First-principles data

Compound, System, Functional, Remark, Average M–NH₃ bond length for surface NH₃ coordinated to 1 cation [angstrom], Mean Bader charge q_B of surface NH₃ ligands bound to 1 metal centre [e], Average bond length of 3-fold coordinated surface O [angstrom], Mean net Bader charge of surface O coordinated to 3 metal atoms [e]
freestanding (110)-oriented cubic fluorite CeO₂ (Fm-3m) film 8 cation layers thick, surface loading of 2 NH₃ for every 42 Å² of each face, r2SCAN+rVV10, not checked against measurements, 2.74, 0.02, 2.32, -1.17